First-principles data

## InSeBr in #156
vdW-DF3-opt1 results
heat of formation: -0.8 eV atom⁻¹

## HgBe3S3Te in R3m
PET-OMat-S (machine-learned potential) results
heat of formation: -0.7 eV atom⁻¹

## K3Zn2F7 in #139
TM results
remark: doubtful: it includes the strain energy of another functional's geometry
heat of formation: -2.7 eV atom⁻¹

## GeTe3 in P4/mmm
LDA results
heat of formation: 0.0 eV atom⁻¹